At the r2SCAN level, CoMnFeCrN$_{4}$ (I-4, No. 82) shows an E$_{f}$ of -0.35 eV per atom.

At the r2SCAN level, Ta$_{2}$VN$_{5}$ (Cmc2$_{1}$, No. 36) shows a density of 8.23 g/cm3 and a cohesive energy per atom of 6.64 eV per atom.

At the r2SCAN+U level, MnFeF$_{5}$ (Cmme, No. 67) shows a largest site-resolved magnetic moment of 4.07 Bohr magnetons, a saturation magnetisation μ_0M_s of 0.00 T and a magnetic energy difference ΔE = E$_{other}$ − E$_{FM}$ (lowest-energy other order) of -79.7 meV per magnetic atom.

At the r2SCAN+rVV10 level, Ge3Se7 (C2) shows an atomic volume of 27.5 Å3/atom.

According to r2SCAN+rVV10, Zr$_{2}$PtSb$_{4}$ (P2$_{1}$/m, No. 11) has an atomic volume of 22.7 Å3/atom.

According to r2SCAN+rVV10, CsGa$_{3}$Te$_{8}$Cl$_{12}$ (P1, No. 1) has a bulk modulus B$_{0}$ of 11 GPa.

At the HSE06 level, MgSiO$_{3}$ (C2/m, No. 12) shows a calculated E$_{g}$ (direct) of 6.35 eV. Experimentally, MgSiO3 (enstatite, Pbca) has a band gap of 8.8 eV (300 K, normal-incidence specular reflectance).

According to r2SCAN, Ta$_{3}$BC$_{2}$ (Pmmm, No. 47) has an elastic shear modulus of 199.2 GPa and a modulus of elasticity of 494 GPa.

At the r2SCAN+U+rVV10 level, Fe$_{9}$(OH)$_{27}$·5H$_{2}$O (P1, No. 1) shows a magnetization allowing for noncollinear spins of 0.00 T and a ΔE = E(FM) − E(lowest order, noncollinear included) of 115 meV per magnetic atom.

According to r2SCAN, CaSc$_{2}$Ni (Cmcm, No. 63) (remark: the magnetic order is undecided) has a net magnetic moment μ of 0.02 μB per atom.

At the r2SCAN+U level, FeAsO$_{4}$ (I4$_{1}$md, No. 109) shows an elastic shear modulus of 105 GPa and a modulus of elasticity of 269 GPa.

According to r2SCAN, Mn2SiN (P63/mmc) has an E$_{f}$ of -0.35 eV per atom.